DFT results

r2SCAN with HSE06 band edges gives aluminum at the germanium position (Al_Ge) in orthorhombic BaGe2O5 (No. 64) (site 8f at 0 0.17 0.82, in the growth that favours it most) (remark: further charges may be stable) an E_f(q = 0, E_F = E_VBM) of 1.10 eV and an E_f(q = -1, E_F = E_VBM) of 2.62 eV.